First-principles data

[r2SCAN with HSE06's shift] glassy (Ta₂O₅)₀.₅₉₈(ZrO₂)₀.₃₆₁(Al₂O₃)₀.₀₄₁ (remark: a learned potential made the glass): computed E_g (Tauc) = 4.69 eV, refractive index (633 nm) = 2.135
[r2SCAN+rVV10] glassy Al₀.₄₆Si₀.₄₂Ca₀.₁₂O₁.₂₆₂N₀.₂₅₉ (remark: a learned potential made the glass): mass per unit volume = 2.859 g/cm^3, tensile modulus = 125 GPa, ⟨CN_cation⟩ = 4.40, average bond length = 1.857 angstrom, formation energy relative to the pure elements = -2.78 eV per atom
[r2SCAN+rVV10] amorphous Si67B17Zn16 oxide (remark: a learned potential made the glass): mass per unit volume = 2.400 g/cm^3, tensile modulus = 47.9 GPa, ⟨CN_cation⟩ = 3.76, average bond length = 1.641 angstrom, formation energy relative to the pure elements = -2.70 eV per atom
[r2SCAN+rVV10] glassy (SnO₂)₀.₇₄₂(In₂O₃)₀.₂₅₈ (remark: a learned potential made the glass): mass per unit volume = 6.654 g/cm^3, tensile modulus = 120 GPa, ⟨CN_cation⟩ = 5.82, average bond length = 2.106 angstrom, formation energy relative to the pure elements = -1.77 eV per atom
[r2SCAN with HSE06's shift] amorphous Hf64Mg19Nb10Al7 oxide (remark: a learned potential made the glass): computed E_g (Tauc) = 4.57 eV, refractive index (633 nm) = 2.053
[DFT-r2SCAN] melt-quenched amorphous Zr₆₈Nb₂₂B₁₀ (remark: a learned potential made the glass): mass per unit volume = 6.777 g/cm^3, CN_avg = 12.1, average bond length = 3.079 angstrom, formation energy relative to the pure elements = 0.0508 eV per atom
[r2SCAN with HSE06's shift] glassy (In₂O₃)₀.₃₂₅(SnO₂)₀.₄₆₄(SiO₂)₀.₂₁₂ (remark: a learned potential made the glass): refractive index (633 nm) = 1.971
[DFT-r2SCAN] glassy Zr₀.₇₇Al₀.₂₃O₁.₁₉₁N₀.₄₆₃ (remark: a learned potential made the glass): static dielectric constant = 22.4
[r2SCAN with HSE06's shift] amorphous Si22In17Te61 (remark: a learned potential made the glass): refractive index (1550 nm) = 3.044
[DFT-r2SCAN] glassy (SiO₂)₀.₇₀₁(CaO)₀.₂₆₈(P₂O₅)₀.₀₃₁ (remark: a learned potential made the glass): static dielectric constant = 5.95
[r2SCAN with HSE06's shift] amorphous Ge40S33Te27 (remark: a learned potential made the glass; this method failed a lab check: Tauc gap, between like materials): computed E_g (Tauc) = 0.889 eV
[r2SCAN+rVV10] glassy Si₅₂N₄₈ (at.%, 2.558 g/cm3) (remark: a learned potential made the glass): tensile modulus = 184 GPa, CN_avg = 3.49, average bond length = 1.870 angstrom, formation energy relative to the pure elements = -0.782 eV per atom, P = -4.9 GPa